Simulation summary

* CdZn7S6Se2 (Cm), Sb substituting for S (site 1 of 6), 1 in 12: hybrid DFT (HSE06) (remark: doubtful: a missing or small moment may come from starting with too little spin, or none) calculated maximum gap around the Fermi energy 1.394 eV, net spin magnetization integrated over the cell 0.000 Bohr magnetons, highest spin moment of any atom 0.000 Bohr magnetons